Computed values

formula  case  method  remark  result
TiN(111), with a full layer of F in the places of the next N  reaction F* + MoOCl4 → Cl* + MoOFCl3, 0.93 nm² cell  r2SCAN+rVV10  this method missed its lab check on barriers; a lower path may exist; a structure isn't fully relaxed; includes a rearrangement of the surface; its electronic state is in doubt; other bonds change too; the path was followed in a higher electronic state; the saddle may be that of another motion  activation barrier (from the adsorbed state) 0.38 eV
bare W(110)  WF6 adsorbed on a full inhibitor layer of acetic acid (bound by AcOH → C2H3O2* + ½ H2; 7.4 per nm²), 1.48 nm² cell  r2SCAN+rVV10  not checked against measurements; the adsorbed precursor is ionized, so this holds only at about one per cell  molecular adsorption energy (negative if bound) -0.99 eV
amorphous HfO2 with 6.7 OH per nm²  HfCl4 adsorbed on a full inhibitor layer of 1,2-ethanedithiol (bound by ethanedithiol + OH* → C2H5S2* + H2O; 3.3 per nm²), less one molecule per cell,, 1.19 nm² cell  r2SCAN+rVV10  one patch of a glass that a learned potential made  shortest distance from the molecule's Cl to the surface's Hf 2.79 Å; shortest distance from the molecule's Hf to the surface's O 2.29 Å; shortest distance from the molecule's Hf to an inhibitor's S 2.68 Å; height of the precursor's Hf above the undisturbed layer's top heavy atom -0.3 Å; net Bader charge of the adsorbed molecule -0.14 e
non-crystalline SiO$_{2}$ with 4.1 surface OH groups per square nanometer  bis(1-dimethylamino-2-propoxo)copper adsorbed on a full inhibitor layer of (dimethylamino)trimethylsilane (bound by SiMe3(NMe2) + H* → SiC3H9* + C2H7N; 2.8 per nm²), 1.45 nm² cell  transition-state theory on r2SCAN+rVV10  not checked against measurements; crowded by its periodic images; one patch of a glass that a learned potential made; the slab has a lower form; with estimated vibrations  log10 of the rate constant of molecular desorption in s⁻¹ (150 °C) 12.0
clean (0001) facet of Ru  reaction Ni(dmap)2 → Ni(dmap)* + dmap* (Ni(dmap)2 = bis(1-dimethylamino-2-propoxo)nickel), 1.57 nm² cell, gas at 10 Pa  transition-state theory on r2SCAN+rVV10  this method missed its lab check on sticking probabilities; the adsorbed molecule has a nearly broken bond; the saddle may be that of another motion  log10 of the net rate per site in s⁻¹, ignoring competing reactions (150 °C) 4.2; log10 of the net rate per site in s⁻¹, ignoring competing reactions (250 °C) 4.1; log10 of the net rate per site in s⁻¹, ignoring competing reactions (350 °C) 3.9; log10 of the net rate per site in s⁻¹, ignoring competing reactions (450 °C) 3.7